Simulation summary

Cu2HgSiSeTe3 (010) in #8, thickness t = 12.8 Å / DFT-r2SCAN (remark: doubtful: the cells may differ in a second way, such as a distortion that only some of them made, so their differences needn't come from the stated change) / E_surf: 0.45 J/m2
PbCd2STe2 in P3m1, (11-20) surface, 4.7 Å film / DFT-PBEsol / E_surf: 0.21 J/m2
InGa2Al2N5 (110) in #107, thickness t = 6.4 Å / DFT-r2SCAN / E_surf: 0.91 J/m2
PuRu2Si2 (100) in #139, thickness t = 4.1 Å / DFT-PBEsol / E_surf: 2.26 J/m2
Pt4Cu5Al in P-1, (001) surface, 11.5 Å film / MACE-MPA-0 (machine-learned potential) / E_surf: 1.57 J/m2
MnNiSn (11-20) in #194, thickness t = 4.3 Å / DFT-r2SCAN / E_surf: 1.10 J/m2
Mg2Hf2Ti (110) in #139, thickness t = 8.5 Å / mBEEF (remark: doubtful: it includes the strain energy of another functional's geometry) / E_surf: 1.50 J/m2
NbNiSi2 (100) in #129, thickness t = 5.3 Å / DFT-PBEsol / E_surf: 2.55 J/m2
Y2PdGa (110) in #123, thickness t = 12.4 Å / WC (remark: doubtful: it includes the strain energy of another functional's geometry) / E_surf: 1.19 J/m2
Cs2KI3 (11-20) in #164, thickness t = 10.5 Å / DFT-PBEsol / E_surf: 0.15 J/m2
Sr2TiO3F2 in P4/nmm, (100) surface, 9.4 Å film / SevenNet-l3i5 (machine-learned potential) / E_surf: 0.59 J/m2
RuIr3 in R-3m, (11-20) surface, 5.4 Å film / DFT-PBEsol / E_surf: 3.42 J/m2